* Mn2VO5 [Pnma], gap: HSE06, wavelength: 193, period: 100, width: 30, height: 150: Meep, on r²SCAN with the gap of HSE06 wire grid polarizer contrast ratio at 193 nm 37.4 dB, WGP transmission T (λ = 193 nm) 29 %